titanium mononitride (001) surface, 10.4 Å film
functional: rev-vdW-DF2
work function: 3.1 eV
experiment: TiN (Fm-3m): work function = 3.74 eV (approximate value)

MoCo2B4, (001) slab, about 12 Å thick
functional: DFT-PBEsol
work function: 5.2 eV

ordered Hf0.5Zr0.5C (11-20) surface [R-3m, #166], 4.9 Å film
functional: DFT-PBEsol
work function: 3.6 eV

BiSbSeTe2, Sn substituting for Bi in a sheet, 1 in 4
functional: PBE+D3
work function: 4.8 eV

Ti2CoPtSi2 [P21/m], (010) surface, 7.4 Å film
functional: DFT-PBE
work function: 4.3 eV

ordered YCI0.5Br0.5, Te at the Br position in a sheet, 1 in 4
functional: DFT-PBE
remark: doubtful
work function: 5.1 eV

ordered Sn0.5Si0.5, (100) slab, about 11 Å thick
functional: PBE+rVV10L
work function: 4.4 eV

nickel disilicide (111) surface [Fm-3m, #225], 12.6 Å film
functional: DFT-r2SCAN
work function: 4.7 eV
experiment: NiSi2 (Fm-3m): work function = 5.03 eV

WTiO4 [I-4m2], (100) surface, 3.9 Å film
functional: DFT (LDA)
work function: 4.3 eV

3R-niobium disulphide [R3m, #160], 2D form, 1 layer
functional: optB88-vdW
work function: 6.3 eV

B20 cobalt monosilicide (001) surface, 8.9 Å film
functional: DFT-r2SCAN
work function: 4.5 eV
experiment: CoSi (P213): work function = 4.87 eV (polycrystal)

titanium dihydride, (111) slab, about 8 Å thick, with F for the outermost H
functional: DFT-PBE
work function: 4.1 eV